Computed values

r2SCAN gives Sr substituting for Ba (9-fold site) in hexagonal Ba5Al5P (space group No. 187) (sublattice concentration 1/15) a substitution energy of 0.21 eV. HSE06 gives Re substituting for Al in tetragonal CuAlTe2 (copper aluminum ditelluride) (space group No. 122) (sublattice concentration 1/8) (remark: doubtful: it includes the strain energy of another functional's geometry) a substitution energy of 3.99 eV. LDA gives Sb substituting for Si in NiSiP2 (space group P3m1) (1 in 9) (remark: doubtful: it includes the strain energy of another functional's geometry) a substitution energy of 1.35 eV. rev-vdW-DF2 predicts that Ge substituting for Sn (site 5 of 5) in Zr4NbNi5Sn5 (space group R3m) (1 in 15) (remark: doubtful: it includes the strain energy of another functional's geometry) has a substitution energy of -0.32 eV. LDA predicts that Cu substituting for Rh in tetragonal NbRhCo2 (space group No. 123) (sublattice concentration 1/8) (remark: doubtful: it includes the strain energy of another functional's geometry) has a substitution energy of 0.81 eV. r2SCAN gives Ga substituting for Mg in monoclinic MgPb3S4 (space group No. 12) (sublattice concentration 1/6) a substitution energy of 2.82 eV. WC predicts that Ti substituting for Nb in Ba2LaNbO6 (space group R-3) (1 in 4) (remark: doubtful: it includes the strain energy of another functional's geometry) has a substitution energy of 1.52 eV. LDA gives I substituting for S (site 6 of 7) in monoclinic Ta3WS7Se (space group No. 8) (sublattice concentration 1/21) (remark: doubtful: it includes the strain energy of another functional's geometry) a substitution energy of 0.25 eV. MACE-MPA-0 (machine-learned potential) predicts that Si substituting for N (site 2 of 4) in triclinic In3N2P (space group No. 1) (sublattice concentration 1/16) has a substitution energy of 1.13 eV. PBEsol predicts that Li substituting for Al (6-fold site) in delta-Al3Ni2 (space group P-3m1) (1 in 18) has a substitution energy of 1.48 eV. vdW-DF3-opt1 gives Y substituting for Sc in tetragonal Sc2TiNbGe2 (space group No. 115) (sublattice concentration 1/8) (remark: doubtful: it includes the strain energy of another functional's geometry) a substitution energy of 0.19 eV. r2SCAN predicts that Pb substituting for Ag in monoclinic SrAgVO4 (space group No. 11) (sublattice concentration 1/4) (remark: doubtful: a missing or small moment may come from starting with too little spin, or none) has a substitution energy of -0.24 eV. SOGGA predicts that Te substituting for Zn in zinc silicate-II (sublattice concentration 1/8) (remark: doubtful: it includes the strain energy of another functional's geometry) has a substitution energy of 4.21 eV. HSE06 gives Bi substituting for Si in thortveitite-type scandium disilicate (sublattice concentration 1/8) (remark: doubtful: it includes the strain energy of another functional's geometry) a substitution energy of 8.91 eV. SevenNet-0 (machine-learned potential) predicts that Al substituting for Cd in trigonal Mg2CdZnSe4 (space group No. 156) (sublattice concentration 1/4) has a substitution energy of -0.68 eV. PBEsol gives Se substituting for Pb in rock-salt lead sulfide (sublattice concentration 1/16) (remark: doubtful) a substitution energy of 2.67 eV. BLYP gives Sb substituting for Ge in tetragonal BeHgGeSe4 (space group No. 82) (sublattice concentration 1/5) (remark: doubtful: it includes the strain energy of another functional's geometry) a substitution energy of 0.83 eV. r2SCAN gives Pd substituting for Pt (site 2 of 2) in MgScPt4Si2 (space group Amm2) (1 in 12) a substitution energy of 0.33 eV. SG4 predicts that Si substituting for Sb (site 1 of 2) in monoclinic Ga7As5Sb2 (space group No. 8) (sublattice concentration 1/6) has a substitution energy of 0.32 eV. PBEsol gives P substituting for C (site 3 of 3) in rhombohedral Hf4Ti4C5 (space group No. 160) (sublattice concentration 1/10) a substitution energy of -0.39 eV. LAK gives Pb substituting for Sn in orthorhombic ZrSnS3Se (space group No. 44) (sublattice concentration 1/4) (remark: doubtful: it includes the strain energy of another functional's geometry) a substitution energy of 1.17 eV. HSE06 predicts that N substituting for C (4-fold site) in monoclinic SnSi7C2Ge6 (space group No. 8) (sublattice concentration 1/6) (remark: doubtful) has a substitution energy of -0.39 eV. vdW-DF3-opt2 gives Sb substituting for Te in a sheet of Pt3TeSe5 (sublattice concentration 1/4) (remark: doubtful: it includes the strain energy of another functional's geometry) a substitution energy of 0.71 eV. HSE06 predicts that Si substituting for In in wurtzite indium arsenide (space group No. 186) (sublattice concentration 1/18) (remark: doubtful: it includes the strain energy of another functional's geometry) has a substitution energy of 1.67 eV.